crystal, symmetry, case, theory, remark, result
ordered Ta0.5Nb0.5As, "Imm2, #44", -2.4% equibiaxial strain in (001), r²SCAN, -, E_strain 21.42 meV per atom; mean in-plane stress (negative in compression) -8.372 GPa
ZrSeTe, "P21/m, #11", -, PET-MAD-S 1.6 (machine-learned potential), doubtful: it includes the strain energy of another functional's geometry, total-energy difference E − E_P1 -2.37 meV per atom